Calculated properties

Ni6Ge2Si (space group P-62m, #189) was studied in vdW-DF3-opt2, where its density of states within about 0.4 eV of the Fermi level equals 0.433 states/eV per atom.
Ir7Rh3 (space group P-1) was studied in HSEsol, where its density of states within about 0.4 eV of the Fermi level equals 0.751 states/eV per atom.
TiW7 (space group P4/mmm) was studied in DFT-HSE06, where its density of states within about 0.4 eV of the Fermi level equals 0.342 states/eV per atom.
Within mBEEF, a V_Pt^{×} center (site 2 of 4) in ZnPt9Ti2 (space group P4/mmm, #123) (24 atoms/cell) is found to have a density of states within about 0.4 eV of the Fermi level of 0.485 states/eV per atom.
Within MS1, Al5RuW2 (space group P4/mmm, #123) is found to have a density of states within about 0.4 eV of the Fermi level of 0.560 states/eV per atom.
An Au_Zn center (9-fold site) in Zn5PtY2 (space group P21/m, #11) (site fraction 1/20) was studied in vdW-DF3-opt1, where its density of states within about 0.4 eV of the Fermi level equals 0.504 states/eV per atom.
Cs2RbNbOF5 (space group I4mm) was studied in HSEsol (remark: doubtful: a missing or small moment may come from starting with too little spin, or none), where its density of states within about 0.4 eV of the Fermi level equals 0.279 states/eV per atom.
AlNi12As3 (space group P4/mmm, #123) was studied in HISS, where its density of states within about 0.4 eV of the Fermi level equals 0.389 states/eV per atom.
Within DFT (LDA), a Sb_Ir center in IrCs2ClBr5 (space group I4mm, #107) (site fraction 1/4) is found to have a density of states within about 0.4 eV of the Fermi level of 0.648 states/eV per atom, a spin polarisation near the Fermi level of -14.29 %, a net spin moment of the cell of 2.009 μB and a largest spin moment on one atom of 0.403 μB.
Within r2SCAN+rVV10, a neutral Ti-on-Cu antisite (12-fold site) in Ti3Cu4Si2 (space group P-62m) (27-atom cell) is found to have a density of states within about 0.4 eV of the Fermi level of 0.577 states/eV per atom.
Within DFT-PBEsol, an Ag_Au^{×} center (next to 2 Pd and 6 Sn) in Sn8AgAu4Pd3 (space group P-3m1, #164) (48 atoms/cell) is found to have a density of states within about 0.4 eV of the Fermi level of 0.368 states/eV per atom.
Zn substituting for Ga in CrPt6Ga (space group P4/mmm) (1 in 4) was studied in DFT-r2SCAN, where its density of states within about 0.4 eV of the Fermi level equals 0.889 states/eV per atom, its spin polarisation near the Fermi level equals 38.55 %, its net spin moment of the cell equals 11.33 μB and its largest spin moment on one atom equals 3.193 μB.
Cu10RhIn (space group Cm, #8) was studied in optPBE-vdW, where its density of states within about 0.4 eV of the Fermi level equals 0.354 states/eV per atom.
Within DFT-PBEsol, a Nb_Hf^{×} center in NbHf2C3 (space group I4/mmm, #139) (30 atoms/cell) is found to have a density of states within about 0.4 eV of the Fermi level of 0.262 states/eV per atom.
Sn3Te4 (space group R-3m, #166) was studied in DFT-r2SCAN, where its density of states within about 0.4 eV of the Fermi level equals 0.463 states/eV per atom.
Within DFT-r2SCAN, Rh2ScSi2 (space group I4/mmm, #139) is found to have a density of states within about 0.4 eV of the Fermi level of 0.407 states/eV per atom.
Within DFT-PBEsol, Au3CuNi2Pt6Co4 (space group P1, #1) is found to have a density of states within about 0.4 eV of the Fermi level of 0.961 states/eV per atom, a spin polarisation near the Fermi level of -53.02 %, a largest spin moment on one atom of 1.933 μB and an energy of mixing from Co2Pt3NiCu2 and Co2Pt3NiAu2 in the C2/m structure of 1.254 meV/atom.
InNi2Pr (space group Pmma, #51) was studied in DFT-HSE06, where its density of states within about 0.4 eV of the Fermi level equals 0.414 states/eV per atom, its spin polarisation near the Fermi level equals 8.99 % and its largest spin moment on one atom equals 1.985 μB.
Within DFT-PBEsol, a Sr_i^{×} center in ZnCa3Sr (space group Cm, #8) (30 atoms/cell) is found to have a density of states within about 0.4 eV of the Fermi level of 1.139 states/eV per atom.
Nb5Ta5C2N3 (space group P3m1, #156) was studied in DFT-PBEsol, where its density of states within about 0.4 eV of the Fermi level equals 0.383 states/eV per atom, its shear modulus (Hill average) equals 128.7 GPa, its Young's modulus (Hill average) equals 331.8 GPa, its elastic constant C11 equals 457.8 GPa, its elastic constant C12 equals 145.3 GPa and its elastic constant C13 equals 175.6 GPa.
A Sn_Ga center in Ga4Pd4Y3 (space group C2/m, #12) (site fraction 1/12) was studied in HISS, where its density of states within about 0.4 eV of the Fermi level equals 0.417 states/eV per atom.
A V_Ti^{×} center (site 2 of 4) in Al2InTi9 (space group P4/mmm, #123) (24 atoms/cell) was studied in MS-B86bl, where its density of states within about 0.4 eV of the Fermi level equals 1.209 states/eV per atom.
Within r2SCAN+SOC, Y5Si3 (space group P63/mcm, #193) is found to have a density of states within about 0.4 eV of the Fermi level of 0.562 states/eV per atom.
Within DFT-PBEsol, a V_Pt^{×} center (site 2 of 4) in Pt9Hf2Sb (space group P4/mmm, #123) (24 atoms/cell) is found to have a density of states within about 0.4 eV of the Fermi level of 0.416 states/eV per atom.